[PBEsol] NaSbW2O8 (I-4): frequency of the lowest Γ-point optical mode (negative values denote imaginary frequencies) = -76.87 cm⁻¹, average high-frequency dielectric constant = 5.548, directionally averaged long-wavelength refractive index = 2.356, n_e − n_o = -0.122
[HSE03] HgIrCu2 (P4/mmm): frequency of the lowest Γ-point optical mode (negative values denote imaginary frequencies) = 98.36 cm⁻¹